Relaxed structures from a DFT study of B on N's site next to Be on B's site in BN (P63/mmc); at the measured lattice

They can include metastable forms, forms that only their symmetry keeps from distorting, and reference structures, such as a clean host or a free molecule. Many lattices were held, and may come from another functional. Learned potentials proposed many of the starting structures, and made any amorphous part.

A supercell with the defect (84 B, 1 Be and 83 N atoms, charge +3), relaxed in r2SCAN:
168
Lattice="-8.764 6.5056 -6.661 -8.764 6.5056 6.661 8.764 6.5056 -6.661" pbc="T T T"
B -1.189 12.353 -11.646
N -1.228 13.763 -11.631
N 0 10.115 -8.958
B -1.287 9.372 -8.617
B 1.287 9.372 -8.616
B 0 11.6 -8.615
N -2.502 10.111 -8.507
N 2.502 10.111 -8.507
B -2.509 11.562 -8.466
N -1.249 12.281 -8.495
B -3.766 9.386 -8.405
B 3.766 9.386 -8.405
N -5.008 10.112 -8.364
B -5.006 11.556 -8.364
N -3.752 12.28 -8.391
B -3.749 13.726 -8.35
B -1.25 13.737 -8.395
N -2.501 14.451 -8.353
B -6.263 9.392 -8.327
N -6.258 12.284 -8.327
B -6.246 13.719 -8.282
N -5.005 14.45 -8.3
B -4.994 15.89 -8.265
N -6.263 16.616 -8.139
B -8.763 16.336 -6.004
N -9.951 15.958 -5.176
N -7.575 15.958 -5.176
B -10.013 14.439 -5.063
B -7.512 14.439 -5.063
N -5.035 15.946 -5.058
B -6.26 16.671 -5.119
N -6.342 5.093 -5.037
N -3.786 5.097 -5.011
N -1.259 5.098 -4.999
N 1.262 5.098 -4.999
N 3.789 5.097 -5.012
N 6.345 5.093 -5.037
B -7.572 5.848 -4.985
B -5.033 5.824 -5.008
B -2.514 5.819 -5.001
B 0.001 5.818 -4.997
B 2.517 5.819 -5.001
B 5.036 5.824 -5.008
N -7.533 7.257 -4.97
N -5.023 7.257 -4.99
N -2.51 7.262 -4.994
N 0.001 7.264 -4.992
N 2.513 7.262 -4.994
N 5.026 7.257 -4.99
B -8.763 8.013 -4.966
B -6.259 7.986 -4.981
B -3.758 7.985 -4.991
B -1.252 7.985 -4.992
B 1.255 7.985 -4.992
B 3.76 7.985 -4.991
B 6.262 7.986 -4.981
N -8.763 9.436 -4.974
N -6.262 9.424 -4.982
N -3.758 9.429 -4.988
N -1.252 9.433 -4.987
N 1.255 9.433 -4.987
N 3.761 9.429 -4.989
B -10.019 10.149 -4.981
B -7.506 10.149 -4.981
B -5.007 10.151 -4.987
B -2.505 10.156 -4.989
B 0.001 10.158 -4.987
B 2.508 10.156 -4.989
N -10.017 11.592 -4.992
N -7.509 11.592 -4.992
N -5.01 11.599 -4.992
N -2.506 11.603 -4.989
N 0.001 11.604 -4.986
B -8.763 12.288 -5.002
B -6.257 12.309 -4.997
B -3.757 12.325 -4.996
B -1.252 12.329 -4.99
N -8.763 13.747 -5.043
N -6.267 13.77 -5.019
N -3.765 13.775 -5.009
N -1.254 13.775 -4.993
B -5.008 14.493 -5.032
B -2.506 14.498 -5.003
Be -8.763 16.619 -4.025
B -6.255 5.056 -1.805
N -7.515 5.775 -1.834
B -8.764 13.721 -1.807
N -10.018 14.454 -1.846
N -7.51 14.454 -1.846
B -2.501 2.886 -1.666
N -3.756 3.607 -1.703
N -1.252 3.611 -1.656
N 1.252 3.611 -1.655
B -3.758 5.051 -1.703
B -1.255 5.053 -1.654
B 1.255 5.053 -1.654
N -5.013 5.774 -1.73
N -2.506 5.778 -1.666
B -7.514 7.232 -1.734
B -5.015 7.221 -1.689
N -8.764 7.947 -1.718
N -6.263 7.945 -1.692
B -11.264 9.392 -1.67
B -8.764 9.397 -1.686
B -6.264 9.393 -1.67
N -10.016 10.117 -1.68
N -7.512 10.117 -1.68
B -10.018 11.561 -1.696
B -7.51 11.561 -1.696
N -11.272 12.284 -1.69
N -8.764 12.288 -1.729
N -6.256 12.285 -1.69
B -11.278 13.723 -1.737
B -6.25 13.724 -1.737
N -12.524 14.449 -1.714
N -5.004 14.449 -1.714
B 0 2.891 -1.638
N 0 5.782 -1.625
B -2.518 7.214 -1.621
N -3.759 7.944 -1.639
B -3.769 9.384 -1.604
N -12.522 10.114 -1.644
N -5.006 10.114 -1.644
B -12.52 11.558 -1.644
B -5.007 11.558 -1.644
N -13.78 12.279 -1.601
N -3.748 12.279 -1.601
B -13.777 13.728 -1.647
B -3.751 13.728 -1.646
B -1.25 13.738 -1.56
N -15.029 14.448 -1.631
N -2.499 14.448 -1.631
B 0 7.21 -1.544
N -1.254 7.947 -1.502
N 1.254 7.948 -1.502
N -2.501 10.11 -1.478
B -15.017 11.564 -1.496
B -2.51 11.564 -1.496
B -1.309 9.356 -1.351
B 1.309 9.356 -1.351
N -1.246 12.277 -1.424
B 0 11.618 -1.26
N 0 10.085 -0.866
B -2.501 10.165 1.543
N -2.495 7.264 1.642
B -3.753 7.988 1.629
N -3.726 9.441 1.604
B -12.527 10.161 1.64
B -4.999 10.161 1.64
N -2.499 2.918 1.679
B -3.754 3.645 1.673
N -6.255 5.098 1.672
N -3.751 5.093 1.669
B -7.509 5.823 1.671
B -5.004 5.819 1.665
B -2.504 5.804 1.664
N -7.507 7.269 1.668
N -4.996 7.27 1.652
B -8.763 7.992 1.667
B -6.255 7.992 1.658
N -11.28 9.439 1.656
N -8.763 9.438 1.665
N -6.245 9.439 1.656
B -10.018 10.159 1.662
B -7.507 10.159 1.662
B -7.514 7.233 5.101
N -8.764 7.945 5.079
N -7.518 5.771 5.237
